[r2SCAN+rVV10] rock salt AlN with Lu on 16.7% of the cation sites, stress-free, one quasi-random Al40Lu8N48 cell: effective coordination number of Al = 5.8, mean bond length of Al = 2.055 Å, effective coordination number of Lu = 5.9, mean bond length of Lu = 2.210 Å, effective coordination number of N = 5.7, mean bond length of N = 2.074 Å
[rev-vdW-DF2] C2H4(ads) on Rh(111) (remark: this method missed its lab check): adsorption energy (negative if bound) = -1.26 eV, formation energy (against CH4(g) and H2(g)) = 1.10 eV
[r2SCAN+rVV10] Pca2_1 HfO2 (101) slab in vacuum (8 cation layers), polar axis c, with 1 × (Cl⁻ added on the positive face and H⁺ added on the negative face) per 36 Å² cell (remark: not checked against measurements; sensitive to the arrangement of H; the k-mesh can miss a band edge): electron affinity (from the bulk band edge, polarization's positive face) = 2.58 eV, electron affinity (from the bulk band edge, polarization's negative face) = 1.20 eV
[r²SCAN] S at the Σ7(321)[-111] symmetric tilt GB in fcc Ir, substituting for Ir, 1.21 solute atoms per nm²: shortest S-Ir distance = 2.28 Å, Bader charge of the S solute = -0.24 e, expansion normal to the boundary, relative to the clean one = 0.02 Å
[CCSD(T)//ωB97X-D3(BJ)] reaction IrOI2(g) + e⁻ → IrOI⁺(g) + I⁻(g) + e⁻ (remark: not checked against measurements; some of this molecule's thresholds have a large triples correction; a ground state's spin is unsure): thermochemical threshold energy at 0 K = 8.56 eV
[ωB97X-D3(BJ)] gaseous Mn2(CO)10, name: dimanganese decacarbonyl: Mn-Mn distance = 2.831 Å, shortest Mn-C distance = 1.806 Å
[r2SCAN ΔSCF on HSE06 geometries] non-crystalline HfO2 layer over a non-crystalline InGa3Zn2O8 underlayer, O atom (bonded to 2 Ga at 1.80 to 1.91 Å and 1 Zn at 1.95 Å; 2.7 Å from the defect's centre; 5.6 Å into the amorphous InGa3Zn2O8 from the interface) at an O vacancy with added N (charge 0; spin moment 1 μB; 6.4 Å into the amorphous InGa3Zn2O8 from the interface) in a stack (remark: atoms' shifts narrowly missed their lab check; one small model of the interface; the mean of any spin-split line): core-level O 1s binding-energy shift (relative to the mean line inside the amorphous InGa3Zn2O8 without the defect) = -0.05 eV
[HISS] substitutional As at a Si dangling-bond site back-bonded to three N atoms near the SiO2/Si3N4 interface, 2.0 Å into the amorphous Si3N4 from interface 1 (remark: one site in one model; a metastable level in HSE06; the defect moves or rebonds away from this site; the same calculation in HSE06 missed its lab check): transition level above valence band of amorphous Si3N4 (-1/-2) = 3.69 eV
[r2SCAN+rVV10] Co_4/c-TaN(100) (clean surface, distorted cubic substrate), lowest form found, unreacted with the surface (remark: this method missed its lab check; the slab's magnetism may be an artefact; a soft, vacancy-free slab, unlike the real crystal; the flat form isn't level): binding energy per atom against isolated adatoms (positive if bound) = 0.66 eV, energy to detach one atom as an isolated adatom = 0.78 eV, binding energy per atom against free atoms (positive if bound) = 3.54 eV, energy to split into adsorbed clusters of 2 and 2 atoms = 0.73 eV
[RPBE//r2SCAN+rVV10] clean (110) facet of W, reaction SiMe2(NMe2)2 → SiMe2(NMe2)* + NMe2* (SiMe2(NMe2)2 = bis(dimethylamino)dimethylsilane), 1.13 nm² cell (remark: not checked against measurements): reaction energy (from the separated reactants to the adsorbed products, with the surface annealed) = -0.60 eV
[r2SCAN+rVV10 on rescaled rev-vdW-DF2 geometries] single W-for-Ti substitution 5.1 Å under the mixed Si–Ti termination of Ti5Si3(0001) (remark: the same calculation in rev-vdW-DF2 missed its lab check on pure metals; the slab may have a lower magnetic state): substitution energy (W taken from solid W, Ti returned to solid Ti) = 1.12 eV
[ωB97M-V/SMD//B3LYP-D4] Si-N cleavage reaction in silicon nitride wet etching by aqueous HF2⁻ (model cluster SiF3-NH2), 3 further explicit waters, etchant at 1 mol/L, an alternative to the lowest path found, associative path (remark: this method missed its lab check; rough, as a constrained structure stands in for a saddle; ωB97M-V's Si-N barriers are far below those from measured etch rates): Gibbs energy barrier at 25 °C (largest rise from the reactants or any minimum reached first) = 60.5 kJ/mol
[rev-vdW-DF2] antiparallel SnSe2/ZrSe2 heterobilayer with AbC AcB stacking (SnSe2 on top), sites lettered from the bottom, anions in capitals, strained to a common lattice (remark: not checked against measurements): electrostatic potential step (vacuum above minus below) = 70.7 mV, interlayer shear mode of rigid layers = 15.8 cm-1, interlayer breathing mode of rigid layers = 30.4 cm-1
[RPBE at r2SCAN's lattice] beta-Si3N4 (P63/m), Ge on Si's site next to O on N's site, charge -1, Cs symmetry: mean distance from O to 2 Si neighbours (for the defect's O) = 1.645 Å
[r²SCAN] amorphous InGaZnO4 with a low mass density of 4.75 g cm⁻³, O atom (bonded to 2 In and 1 Ga; 3.83 Å from the defect) at interstitial H (charge -1; as a hydroxyl; nearest metals Zn at 2.4 Å, In at 2.7 Å, Ga at 3.0 Å, Zn at 3.4 Å and Zn at 4.0 Å) (remark: such values missed their lab check; a learned potential made the glass; metals trap two of the electrons, and in HSE06 such forms are almost never as stable as charge +1; includes a lasting rearrangement of the glass): quadrupole coupling C_Q of ¹⁷O = 5.31 MHz, field-gradient asymmetry η = 0.60
[r²SCAN] Er-doped polar orthorhombic Hf0.5Zr0.5O2 (Pca2₁) with Er on 6.25% of cation sites and charge-compensating vacancies on 1.56% of O sites, (001) film at +2% biaxial strain, one quasi-random Hf15Zr15Er2O63 cell, single domain, axis 1 the long one and 3 along the polarization as counted from fluorite (remark: not checked against measurements): elastic constant C11 = 217 GPa, elastic constant C22 = 353 GPa, elastic constant C33 = 348 GPa, elastic constant C23 = 106 GPa, elastic constant C13 = 63 GPa, elastic constant C12 = 64 GPa
[r2SCAN-D4/SMD//B3LYP-D4] the aqueous cleavage of the Si-N bond of Si(NH2)2(OH)-NHSiH3 (a cluster model of silicon nitride) by HF with H3PO4, 3 further explicit waters, etchant at 1 mol/L, its parts already together, associative path (remark: this method missed its lab check; the vibrations don't confirm a saddle): Gibbs energy of the first transition state relative to the separated reactants (Si-F forms, 25 °C) = 5.1 kJ/mol
[transition-state theory on RPBE//r2SCAN+rVV10] Au(111) with its terrace covered by 0.9 F per nm², etch step *AuF2 + *F → AuF3(g) (the Au is an adatom, and takes F from the terrace), 1.16 nm² cell (remark: not checked against measurements; the products lie above the transition state): log10 of the rate constant of crossing the barrier in s⁻¹ (25 °C) = 1.4, log10 of the rate constant of crossing the barrier in s⁻¹ (250 °C) = 6.1, log10 of the rate constant of crossing the barrier in s⁻¹ (600 °C) = 8.6
[r2SCAN+rVV10] t-phase Hf0.5Zr0.5O2 (P42/nmc) with 6.25% Ba (cation-site basis) and 3.12% compensating O vacancies (O-site basis), clamped to the polar phase's (001) plane at -2% biaxial strain, in its own lowest orientation, one quasi-random Hf15Zr15Ba2O62 cell (remark: the tetragonal cell is distorted, and is tetragonal only on average): mean Bader charge of Ba = 1.54 e, mean Bader charge of Hf = 2.72 e, mean Bader charge of Zr = 2.68 e, mean Bader charge of O = -1.36 e
[ωB97M-V//ωB97X-D3(BJ)] gas-phase dissociative ionization e⁻ + MeCN → CH2CN + H⁺ + 2 e⁻, parent molecule: acetonitrile: thermochemical threshold energy at 0 K = 17.53 eV
[r2SCAN-D4//ωB97X-D3(BJ)] the gas-phase ion-pair formation e⁻ + HfF4(py) → HfF4⁻ + pyridine⁺ + e⁻, py: pyridine (remark: not checked against measurements): thermochemical threshold energy at 0 K = 9.50 eV
[HSE] La1 Rh1 Si3 (#107), r2SCAN structure: mean Fermi velocity = 7.31 ×10⁵ m/s
[HSE06 on r2SCAN geometries] amorphous indium gallium oxide with an atomic In:Ga ratio of 1:5, O vacancy (charge +1; the missing O was bonded to 3 Ga; nearest metals Ga at 1.6 Å, Ga at 1.8 Å, Ga at 2.1 Å, Ga at 3.2 Å and Ga at 3.9 Å) (remark: not checked against measurements; a learned potential made the glass; this form is never the stable one in HSE06): standard deviation of the whole ESR pattern from In, Ga and H hyperfine splittings = 68.7 mT, standard deviation of the whole ESR pattern from In, Ga and H hyperfine splittings (without the nucleus that adds most) = 26.0 mT, participation ratio of the spin (as a share of a cell of about 180 atoms) = 0.038
[r2SCAN + dilute-defect thermodynamics with r2SCAN vibrations] Al6 Re1 (#63), aluminum vacancy defect, site of multiplicity 8 and symmetry ..m (remark: this method missed its lab check on diffusion in compounds): log10 of the equilibrium concentration per lattice site at 400 °C (stoichiometric crystal) = -17.3, log10 of the equilibrium concentration per lattice site at 400 °C (0.2 at.% excess Al) = -18.5, log10 of the equilibrium concentration per lattice site at 400 °C (0.2 at.% excess Re) = -15.9